DFT results

formula, system, functional, remark, S(products) − S(reactants) at 298 K and 1 bar [J/(mol K)], ΣZPE(products) − ΣZPE(reactants) [kJ/mol]
the gas-phase addition MoO2(acac)2 + H2O → MoO(acac)2(OH)2, acac: acetylacetonate, ωB97X-D3(BJ), -, -162.7, 13.9
RuCl4 + GeH4 → RuHCl3 + GeH3Cl (gas-phase ligand exchange), -, ωB97X-D3(BJ), a ground state's spin is unsure, 24.0, 4.5
the gas-phase protolysis MoI4 + (CH3)3CNH2 → Mo((CH3)3CNH)I3 + HI, -, ωB97X-D3(BJ), -, -10.1, -14.7
Co(CH2CHCH2)(CO)3 + TiCl4 → CoCl(CO)3 + Ti(CH2CHCH2)Cl3 (gas-phase ligand exchange), -, ωB97X-D3(BJ), -, 62.9, -11.1
the gas-phase ligand exchange Ti(N(CH3)2)2Cl2 + Al(CH3)3 → Ti(N(CH3)2)(CH3)Cl2 + Al(N(CH3)2)(CH3)2, -, ωB97X-D3(BJ), -, 0.7, 1.5